First-principles data

crystal, symmetry, system, functional, remark, result, expt.
Ti-Ni compound Ti₅Ni₃, "Cmcm, orthorhombic", -, r²SCAN, -, density 5.94 g/cm³; energy above competing phases 55 meV/atom; cohesive energy 4.93 eV/atom; states at Fermi level 0.78 per eV per atom, -
samarium copper antimonide (SmCuSb₂), "P4/nmm, tetragonal", (112) facet, r²SCAN, -, work function 4.36 eV, -
half-Heusler HoPtSb, -, (331) facet, r2SCAN+rVV10, may be polar, surface energy 1.65 J/m2, -
beryllium zinc tin arsenide (BeZnSn₂As₄), "I4̄, tetragonal", (211) facet, r²SCAN, -, surface energy 0.74 J/m2, -
Ca₄TeSe₃, "R3m, rhombohedral", (112̄0) facet, r2SCAN+rVV10, -, surface energy 0.52 J/m2, -
thortveitite-type In2Ge2O7, C2/m, -, r2SCANh, -, magnetic moment 0.00 μB/atom, -
CaPr2In3, P4/mmm, -, r²SCAN, -, volume 29.1 Å³/atom, -
KBaGdWO₆, "F4̄3m, cubic", -, r²SCAN, -, bulk modulus 144 GPa, -
Ag₂Ga₂Te₃S, "C2, monoclinic", -, r2SCAN+rVV10, -, density 5.79 g/cm³; energy above competing phases 20 meV/atom; cohesive energy 3.24 eV/atom, -
Ga₄Sb₃As, "P4̄3m, cubic", -, r2SCAN+rVV10, -, lattice thermal conductivity along a at 300 K by the Boltzmann equation in r2SCAN 25.83 W/(m K); lattice thermal conductivity along b at 300 K by the Boltzmann equation in r2SCAN 25.83 W/(m K); lattice thermal conductivity along c at 300 K by the Boltzmann equation in r2SCAN 25.83 W/(m K); free path beyond which half of the heat is carried at 300 K by the Boltzmann equation in r2SCAN 284.5 nm; mean lattice thermal conductivity with one isotope of each element at 300 K by the Boltzmann equation in r2SCAN 26.28 W/(m K); share of the heat-carrying phonons' scattering that is by four-phonon collisions at 300 K by the Boltzmann equation in r2SCAN 14.0 %, "GaAs0.25Sb0.75 (alloy, F-43m): thermal conductivity 0.058 W/(cm K) (ceramic, 300 K, total, hot pressed)"
Hf-Mo-Zn compound HfMoZn₄, "F4̄3m, cubic", -, r²SCAN, -, shear modulus 93 GPa; Young's modulus 232 GPa, -
Ba2Ge5Si3O18, P-6, -, r²SCAN, -, bulk modulus 125 GPa, -
LaZnPO, P4/nmm, "start: r²SCAN, carriers: electrons", G₀W₀@r2SCAN, -, "electron mass by G0W0, in the lightest direction 0.19 mₑ; electron mass by G0W0, in the heaviest direction 0.97 mₑ; assured density-of-states mass of the electrons by G0W0 0.31 mₑ; complexity factor of the electrons by G0W0 1.4; assured complexity factor of the electrons by G0W0 1.4", -
sodium chromium oxide (Na₄CrO₅), "I4, tetragonal", "(130) facet, spin polarisation off", r²SCAN, -, surface energy 0.36 J/m2, -
TaV₂ Laves phase, "Fd3̄m, cubic", -, r²SCAN, -, ratio of the second-greatest to the greatest of the three principal plasma energies 1; share of sunlight that a flat surface absorbs 38 %; transmittance of daylight through a film 200 nm thick 0.00 %; plasmonic quality −ε1/ε2 at 555 nm 0.00; reflectance at 555 nm 63 %; contrast of the reflectance between polarisations at 555 nm 0 points, -
Zr-Fe-Al compound Zr₂Fe₃Al, "P6₃/mmc, hexagonal", (101̄2) facet, r²SCAN, -, work function 3.62 eV, -